Computed values

At the HSE06 level, Cd7STe6 in R3m (+0.5% biaxial strain in the (0001) plane) shows a lattice strain Δd/d0 of the (0001) planes of -0.396 %.
According to PBEsol, CaV2O6 (calcium metavanadate) in C2/m, No. 12 (ε_biax = -2.4% in the (001) plane) has a cell volume per atom of 14.1 Å^3/atom.
At the r²SCAN level, HfZr2Ti2O10 in R3m, No. 160 (5 GPa) shows an a-axis length of 3.518 angstrom, a c-axis lattice parameter of 42.21 angstrom, a D_calc of 6.791 g/cc, an avg. NN distance rNN of 2.087 angstrom, a minimum first-shell distance around Ti of 1.955 angstrom and a maximum distance from Ti to its first-shell neighbors of 2.122 angstrom.
At the r²SCAN level, BaMgAg5P2 in P4/mmm, No. 123 (remark: doubtful) shows a near-Fermi-level density of states (DOS, window half-width ≈ 0.2 eV) of 0.255 states/eV per atom.
According to r2SCAN+rVV10, cinnabar (mercury sulfide) in P3_221, No. 154 (+1.5% biaxial strain parallel to (11-20), zero out-of-plane strain) has a theoretical minimum vertical band gap of 2.036 eV. Experimentally, unstrained HgS (P3121) has a band gap of 2.1 eV (red form).
According to r²SCAN, CdHg3S4 in R3m, No. 160 (uniaxial strain ε = -1.2% along [11-20]) has a mean transverse strain ε_trans of 0.445 %.
According to N12, Hf2Pt3Si4 in P-3m1, No. 164 has a cell volume per atom of 17.4 Å^3/atom.
According to HSE06, MgIn2HfO6 in R-3, No. 148 has a theoretical minimum vertical band gap of 4.325 eV and an orientationally averaged effective hole mass (harmonic average) of 1.581 mₑ.